interstitial O atom in the vicinity of the a-SiO2/a-InGaZnO4 interface, 3.7 Å from interface 1 in a-InGaZnO4, bonded to 1 O for q = +2 and to 2 Ga + 1 In for q = -2 by DFT (r2SCAN) (remark: one site in one model; the glass itself may hold the carrier; includes a wider rearrangement of the stack; the defect moves or rebonds away from this site; not converged with the cell's size; its depth differs with its charge; the same calculation in HSE06 missed its lab check) -> transition level above valence band of amorphous InGaZnO4 (0/-2) 1.03 eV